Computed values

When NaH2OCl (No. 63) is calculated with DFT (PBE), the density is 1.735 g/cm³, the mean distance to the nearest neighbour is 1.511 Å, the lattice constant a is 8.077 Å, the lattice constant b is 8.586 Å, the lattice constant c is 8.441 Å and the mean distance from Na to its 2 nearest neighbours is 2.392 Å.

We ran DFT (PBEsol) on Pd3Sb4 (No. 12) and found that its density of states within about 0.4 eV of the Fermi level is 0.446 states/eV per atom.

When Ag substituting for Pd in PtPdSi (I-4m2) (1 in 8) is calculated with DFT (PBE), the lattice constant a is 4.072 Å, the lattice constant c is 5.736 Å, the mean distance from the doped site to its 4 nearest neighbours is 2.545 Å and the change in volume per atom is 0.985 %.

We ran CHGNet 0.3.0 (machine-learned potential) on the (100) surface of FeAsS (P21/c) (10.4 Å film) and found that its surface energy is 0.70 J/m2.

When Ga substituting for Sn in ZrPtSn (F-43m) (1 in 16) is calculated with r2SCAN meta-GGA, the calculated widest gap near the Fermi level is 1.135 eV and the calculated gap between filled and empty levels is 0.000 eV.

We ran DFT (PBEsol) on the (010) surface of Li2AgCl3 (Immm) (7.9 Å film) and found that its surface energy is 0.18 J/m2.

When the (110) surface of TiNiSi (F-43m) (9.8 Å film) is calculated with DFT (PBEsol), the work function is 4.15 eV.

We ran r2SCAN+D4 on a two-dimensional (2D) nanosheet of Bi2Te2S (No. 166) (3-layer-thick film) and found that its electron affinity is 4.53 eV.

When Sn2Si3Ge3C2 (P3m1) is calculated with DFT (PBEsol) (remark: doubtful: it includes the strain energy of another functional's geometry), the energy of mixing from Sn2Si3C5 and Sn2Si3Ge5 in the P3m1 structure is 267.3 meV/atom.

We ran MACE-MPA-0 (machine-learned potential) on RhCo (No. 38) and found that its shear modulus (Hill average) is 115.7 GPa and its Young's modulus (Hill average) is 295.8 GPa.

We ran PET-OMat-S+D3(BJ) (machine-learned potential) on the ordered Cd0.5Hg0.5S (1 0 0) surface (No. 29) (film thickness 3.6 Å) and found that its surface energy is 0.35 J/m2.

When a sheet of SnGeSe4 (P2/m) (1 layer) is calculated with revPBE+D3(BJ), the electron affinity is 5.51 eV.